{"compound": "amorphous Si3N4 with 4.3 NH2 and 4.3 NH per nm²", "system": "MoO2Cl2 adsorbed on a full inhibitor layer of benzenethiol (bound by PhSH + NH2* → C6H5S* + NH3; 3.4 per nm²), 1.16 nm² cell", "method": "r2SCAN+rVV10", "remark": "not checked against measurements; one patch of a glass that a learned potential made; the slab has a lower form", "molecular ΔE_ads (negative for binding) [eV]": -0.62}
{"compound": "model SiOCH: methylated a-SiO2, 2.8 Si-CH3 nm⁻², 1.4 OH nm⁻²", "system": "isopropanol adsorbed, 1.45 nm² surface unit cell", "method": "optB88-vdW//r2SCAN+rVV10", "remark": "not checked against measurements; one patch of a glass that a learned potential made; the slab may have a lower form", "molecular ΔE_ads (negative for binding) [eV]": -0.96}
{"compound": "native oxide of tungsten, modeled as amorphous WO3 with 4.1 OH per nm²", "system": "MoO2Br2 adsorbed, 1.46 nm² surface unit cell", "method": "ωB97M-V//r2SCAN+rVV10", "remark": "not checked against measurements; one patch of a glass that a learned potential made", "molecular ΔE_ads (negative for binding) [eV]": -0.77}
{"compound": "bare W(110)", "system": "HfCl4 adsorbed on a full inhibitor layer of N,N-dimethylaniline (bound by PhNMe2 → C8H10N* + ½ H2; 2.0 per nm²), less one molecule per cell,, 1.48 nm² cell", "method": "rev-vdW-DF2//r2SCAN+rVV10", "remark": "not checked against measurements", "molecular ΔE_ads (negative for binding) [eV]": -3.16}